Computed values

crystal  case  theory  Zn-Cl distance (bond that the reaction forms) [Å]  Zn-Cl Mayer bond order (bond that the reaction forms)
encounter complex for gas-phase conversion of Hf(C2H5)Cl3 and Zn(C2H5)2 into Hf(C2H5)2Cl2 and Zn(C2H5)Cl by ligand exchange  singlet  ωB97X-D3(BJ)  2.79  0.16